Calculated properties

| crystal | space group | system | method | remark | E$_{rel}$ (reference: P3m1 ordering, 15% unlike pairs) [meV per atom] |
|---|---|---|---|---|---|
| Mo$_4$S$_3$Se$_5$ | P3m1 | P3m1 ordering, 25% unlike pairs | LDA | doubtful: it includes the strain energy of another functional's geometry | 1.312 |